Calculated properties

With r2SCAN+rVV10, we obtain for a free-standing (101) film of 6 cation layers cut from tetragonal (P42/nmc) HfO2 (indexed on a 3.6 × 3.6 × 5.2 Å cell, bare, doped with 1 Ta for Hf and 1 N for O per 45 Å² cell, dopants in the outermost cation layer) (remark: not checked against measurements; the doped film is only metastable) an effective coordination number averaged over Ta sites of 5.5, an average Ta–ligand distance in the first coordination shell of 1.998 Å, a mean Ta Bader charge of 2.92 e, a mean number of cations bound to N of 4, an average N–ligand distance in the first coordination shell of 2.180 Å and a mean N Bader charge of -1.66 e.